Simulation summary

A Re-on-Li substitution in ferroelectric LN was studied in HSE06 (remark: a charge may not be stable), where its emission width at 300 K (hole capture at charge +3) equals 0.74 eV.
A vanadium-on-Ti substitution in tetragonal perovskite PTO was studied in HSE06 (remark: this method missed its lab check on levels), where its emission width at 300 K (electron capture at charge +1) equals 0.68 eV.
Within DD-RSH-CAM, the W interstitial in ordered In0.25Al0.75P (P-43m) (atomically ordered alloy) (remark: a lower state may be missing; this method missed its lab check on levels) is found to have an emission width at 300 K (hole capture at charge 0) of 0.24 eV.
An Ir-on-Mg substitution in ordered Mg0.25Zn0.75Se (P-43m) (atomically ordered alloy) was studied in DD-RSH-CAM, where its emission width at 300 K (electron capture at charge +1) equals 0.37 eV.